Calculated properties

c-BN, Cuᵢ defect, defects of charge -1 at 1 × 10²⁰ cm⁻³, no scattering by free electrons or holes; r2SCAN + T-matrix and Boltzmann transport (remark: this method missed its lab check on dopants that give free carriers; the defect's scattering is probably a little low); κ_lat at 300 K with defect-induced IFC changes alone (defect mass set to zero) 327 W/(m K)
layered hexagonal AlN alloyed with In (33.3% of the cation sublattice), flat layers imposed, relaxed lattice parameters and positions (zero stress), one Al₃₂In₁₆N₄₈ SQS, no configurational averaging; r2SCAN+rVV10 (remark: not checked against measurements); lattice constant a 3.426 Å; c lattice parameter 4.491 Å
perovskite SrHfO3, (111) film at 0% biaxial strain, space group Pnma, pseudocubic axes a ≤ b ≤ c; LDA (remark: the same calculation in PBEsol on the r2SCAN+rVV10 structure missed its lab check); electronic dielectric constant along a 4.44; ε_∞ (E ∥ b) 4.47; optical dielectric constant along the c axis 4.47
free-standing TiO₂(101) thin film (rutile, P42/mnm, 6 cation layers), 2×1 cell, with 1 × (O replaced by 2 F) on each face per 50 Å² cell; r2SCAN on r2SCAN+rVV10 geometries (remark: not checked against measurements); surface formation energy (mean of both faces, relative to the crystal and free HF and H2O at 0 K) 0.6 J/m²; total-energy change per oxygen atom of the bare film replaced by 2 F, with uptake of HF and release of H₂O (exothermic if negative) -2.126 eV; magnitude of the vacuum-level offset between the two faces 0.01 eV